Formula; System; Theory; Remark; m_loc(Au), q = +1, PAW-sphere projection [μB]; m_loc(Au), q = 0, PAW-sphere projection [μB]
MgO; Au dopant on a Mg site; r²SCAN; the spin is unsure; 0.87; 0.52